Computed values

r2SCAN gives an In atom (bonded to 6 O; 3.61 Å from the defect) at interstitial H (charge +1; as a hydroxyl; nearest metals Ga at 2.6 Å, In at 2.6 Å, Zn at 2.6 Å, Zn at 2.9 Å and Ga at 3.2 Å) in amorphous InGaZnO4 (remark: not checked against measurements; a learned potential made the glass; includes a lasting rearrangement of the glass; without the cell's charged background, about 0.2 eV higher per unit of positive charge; with the core hole its sign may differ) an initial-state In 1s core-level binding energy shift relative to the In average in the defect-free film of -0.53 eV and an initial-state In 1s core-level shift (CLS) from the same atom's binding energy in the pristine structure of -0.49 eV.